Calculated properties

We ran LAK on r²SCAN geometries on an O atom (bonded to 1 In and 2 Ga at 1.81 to 2.24 Å) in amorphous indium-gallium oxide (1:1 In:Ga) (non-defective cell, melt-quench realization 2) (remark: such values missed their lab check; a learned potential made the glass) and found that its oxygen-17 quadrupolar coupling C_Q is 4.61 MHz.

When the etch step Cl2(g) → Cl (on a further H) + Cl (on the site's own Si and its neighbour Si), with the surface's Si-Si (the named bond) and Si-H parted, which frees HCl (the first reaction of Cl2 near the Si-Si chain bond of (*Si)(*SiH)SiCl2; once the site has reacted with 1 HCl) on H-terminated Si(110) (one H per surface Si atom) (simulation cell of 1.25 nm²) is calculated with r²SCAN+rVV10, the TS bond distance of the Cl–Cl bond cleaved in the reaction is 2.16 Å.

When hydrogen transfer from adsorbed SiH2I to the Si-terminated (10-11) surface of hexagonal MoSi2 to form adsorbed SiHI is calculated with harmonic transition-state theory on optB88-vdW//rev-vdW-DF2 (remark: the same calculation in rev-vdW-DF2 missed its lab check on barriers; the surface itself rearranges; no saddle, as the path falls straight to the products), the log10 k_fwd (s⁻¹) at 200 °C is 12.0, the log10 k_fwd (s⁻¹) at 300 °C is 12.1, the log10 k_fwd (s⁻¹) at 400 °C is 12.1 and the log10 of the reverse rate constant in s⁻¹ at 300 °C, per site at unit coverages is 7.7.

We ran r2SCAN meta-GGA on half-Heusler MgPdSb (F-43m) (remark: not checked against measurements) and found that its total Fermi surface area, summed over both spins is 26.8 Å⁻², its Fermi velocity averaged over the Fermi surface is 9.20 ×10⁵ m/s and its g(EF), electronic density of states per atom at the Fermi level is 0.400 states/(eV atom).